First-principles data

Compound; Symmetry; System; Method; Formation energy [eV per atom]
Fe3Si4; No. 12; spins ferromagnetic; PBEsol; -0.33
Sn2GeSeTe2; No. 156; -; PET-MAD-S 1.6 (machine-learned potential); -0.23
TiCaGe2O7; No. 5; -; HSE06; -2.48
Sn2Ir; No. 225; -; OFR2; -0.31